Calculated properties

rhombohedral AgCu3 (11-20) (space group R-3m, #166) (5.3 Å thick film) was studied in DFT-PBEsol, where its workfunction equals 4.5 eV.

Sr2IrRh4Sb3 (space group P-4m2) was studied in optB88-vdW, where its density of states N(E) averaged over approximately EF ± 0.4 eV equals 0.712 states/eV per atom.

Within DFT-PBEsol, a (110) thin film of HfFeRhAl (about 9 Å thick, with gallium in place of the outermost aluminum) is found to have a density of states N(E) averaged over approximately EF ± 0.2 eV of 0.681 states/eV per atom, a spin polarization ratio near the Fermi energy of -46.03 % and a maximum atom-resolved spin moment of 1.594 Bohr magnetons.

tetragonal YCo2Ge2 (100) (space group P4/nmm, #129) (4.0 Å thick film) was studied in r2SCAN+rVV10, where its surface energy γ equals 1.8 J/m².

BaSr3Zn3F14 (space group P31m) was studied in SevenNet-0+D3(BJ) (machine-learned potential), where its aggregate shear-wave velocity VS equals 2.381 km/s and its ΘD (elastic) equals 327.1 K.

Co substituting for Si in BaSi2 (space group P4332) (1 in 32) was studied in DFT-PBEsol (remark: doubtful: the moment doesn't fit the electron count, so bands are partly filled on this k-mesh), where its net magnetic moment of the simulation cell (spin only) equals 0.505 Bohr magnetons and its maximum atom-resolved spin moment equals 0.195 Bohr magnetons.

orthorhombic Hf2TaNbGe2 (100) (space group Immm, #71) (5.7 Å thick film) was studied in DFT-HSE06, where its density of states N(E) averaged over approximately EF ± 0.2 eV equals 0.761 states/eV per atom.

orthorhombic Ca3PClIBr (space group Pmmm, #47) was studied in DFT-r2SCAN, where its ΘD (elastic) equals 303.6 K.

A 2D sheet of monoclinic Cu2ZrS3 (space group P2_1/m, #11) (2-layer) was studied in DFT (LDA) (remark: doubtful: the cells may differ in a second way, such as a distortion that only some of them made, so their differences needn't come from the stated change), where its ionization potential equals 5.4 eV.

Within r2SCAN+D3(BJ), neutral Se on the W site (next to 6 S) in orthorhombic W3VS6Se2 (space group Imm2, #44) (24-atom simulation cell, with respect to the elemental phases) is found to have a formation energy E_f of 5.2 eV.

Within PBEsol+DMFT, rhombohedral Hf2ZrNbN4 (11-20) (space group R-3m, #166) (7.9 Å thick film) is found to have a long-time d-shell moment in the paramagnet (maximum over sites) of 0.205 Bohr magnetons, a largest equal-time local magnetic moment of any d shell of 1.663 Bohr magnetons and a quasiparticle mass enhancement of 1.058.

Within r2SCAN+D3(BJ)-ATM, a neutral Sr interstitial in tetragonal Sr2Zn4InAl3 (space group P-4m2, #115) (calculated in a cell of 30 atoms) is found to have a density of states N(E) averaged over approximately EF ± 0.4 eV of 0.350 states/eV per atom.